First-principles data

Compound & Symmetry & System & Method & Remark & Result \\
\hline
MoTlOI4 & P1 & neutral I vacancy defect (site 2 of 2), relative to the pure elements, supercell of 28 atoms & HSE06 & not the ground state; doubtful: it includes the strain energy of another functional's geometry & ΔE_f 1.2 eV \\
HfZrTi2Ge2 & Fmm2 & - & PBEsol & - & electronic density of states near the Fermi level (within about 0.4 eV) 0.884 states/eV per atom; ΔE_mix vs. I4/mmm HfTiGe and I4/mmm ZrTiGe 0.539 meV atom⁻¹ \\
Cd2ZnS2Se & R3 & neutral Zn vacancy defect (next to 4 S), 48-site supercell & SCAN+rVV10 & - & calculated width of the largest electronic gap close to E_F 1.516 eV; calculated HOMO-LUMO gap 0.000 eV \\
distrontium cuprate & Immm & Cl incorporated on the O sublattice (next to 2 Cu), 1 of 15 replaced & PBEsol & - & substitution energy 2.4 eV \\
Pb3Sn2Se4Te & R3m & (11-20) surface, 4.3 Å film & r2SCAN+rVV10 & - & electron affinity 3.4 eV \\
Rb2Li2ThO4 & C2/m & F substituting for O (4-fold site), 1 in 16 & SOGGA & doubtful: it includes the strain energy of another functional's geometry & substitution energy 0.9 eV \\
AgCu2Al4 & I4mm & Zn incorporated on the Cu sublattice (next to 8 Al and 4 Cu), 1 of 10 replaced & PBEsol & - & substitution energy 0.4 eV \\
MnPtSeS3 & Pm & - & r2SCAN+rVV10 & not the ground state & polycrystalline shear modulus in the Voigt-Reuss-Hill approximation 24.59 GPa; E_VRH 60.98 GPa; largest single-site spin moment (m_max) 3.236 μ_B; ΔE_mix vs. P2/m MnPtSe4 and P2/m MnPtS4 4.221 meV atom⁻¹; Poisson's ratio (Voigt–Reuss–Hill average) 0.240 \\
AgSnBi & R-3m & - & PBEsol+D3(BJ) & - & electronic density of states near the Fermi level (within about 0.2 eV) 0.304 states/eV per atom \\
RaF2 & Fm-3m & (110) surface, 9.0 Å film & HSE06 & - & electron affinity 0.7 eV \\
Co2In3 & P-3m1 & - & PBEsol+DMFT & - & largest long-lived d-shell local moment in the paramagnetic state 0.410 μ_B; largest instantaneous d-electron local moment 1.433 μ_B \\
Al3BP3As & Pmm2 & Se incorporated on the As sublattice, 1 of 4 replaced & LDA & - & calculated width of the largest electronic gap close to E_F 0.715 eV; calculated HOMO-LUMO gap 0.000 eV \\